First-principles data

Compound  Space group  Functional  Remark  Lowest plasmon energy (best-conducting or mean polarization) [eV]
NdIrGeSi  Cmcm  r2SCAN, for the best-conducting or the mean polarisation  above a zero of ε1 at 2.49 eV that is too damped to count  16.72